DFT results

## Ag2Pt3 in I4/mmm
r2SCAN meta-GGA results
states at the Fermi level: 0.97 per eV per atom

## Ga3Rh4Fe in P4/mmm
r2SCAN meta-GGA results
states at the Fermi level: 0.28 per eV per atom

## Ca2YAg3 in P4/mmm
r2SCAN meta-GGA results
states at the Fermi level: 0.70 per eV per atom

## Hf2ZrPd2 in P4/mbm
r2SCAN meta-GGA results
states at the Fermi level: 0.76 per eV per atom

## GaNi4Ge3 in Pmc2_1
r2SCAN meta-GGA results
states at the Fermi level: 0.40 per eV per atom

## Y6BiSb3Te2 in C2/m
r2SCAN+rVV10 results
states at the Fermi level: 0.32 per eV per atom

## PaGe3 in Pm-3m
r2SCAN meta-GGA results
states at the Fermi level: 0.64 per eV per atom

## Ga5Re in Cmce
r2SCAN meta-GGA results
states at the Fermi level: 0.22 per eV per atom

## AlBa2Te4 in P2_1/m
r2SCAN+rVV10 results
states at the Fermi level: 0.070 per eV per atom

## Ga4ZnNi3Y2 in P-4m2
r2SCAN meta-GGA results
states at the Fermi level: 0.58 per eV per atom

## In5Pt2Ca4 in P2/m
r2SCAN meta-GGA results
states at the Fermi level: 0.47 per eV per atom

## Ti2CoPt in P4/mmm
r2SCAN meta-GGA results
states at the Fermi level: 0.61 per eV per atom

## Ga4Mg5 in C2/m
r2SCAN meta-GGA results
states at the Fermi level: 0.38 per eV per atom

## Cs3IBr in P21/m
r2SCAN+rVV10 results
states at the Fermi level: 0.21 per eV per atom

## Sn4Al3AgBa2 in P-4m2
r2SCAN meta-GGA results
states at the Fermi level: 0.31 per eV per atom

## Sn3IrNi4La2 in P-4m2
r2SCAN meta-GGA results
states at the Fermi level: 0.82 per eV per atom

## Sn2In2Mg in P4/mbm
r2SCAN meta-GGA results
states at the Fermi level: 0.43 per eV per atom

## ZnAuCu in I4mm
r2SCAN meta-GGA results
states at the Fermi level: 0.26 per eV per atom

## TiSc2N3 in I4/mmm
r2SCAN meta-GGA results
states at the Fermi level: 0.23 per eV per atom

## Ni2Co7Zr3 in R-3m
r2SCAN meta-GGA results
states at the Fermi level: 0.55 per eV per atom

## germanium arsenide (GeAs) in R-3m
r2SCAN+rVV10 results
states at the Fermi level: 0.044 per eV per atom

## Zr3AlN2 in P6_3/mmc
r2SCAN meta-GGA results
states at the Fermi level: 0.39 per eV per atom

## Rh2P in Fm-3m
r2SCAN meta-GGA results
states at the Fermi level: 0.30 per eV per atom

## GaVMn2 in Fm-3m
r2SCAN meta-GGA results
states at the Fermi level: 0.49 per eV per atom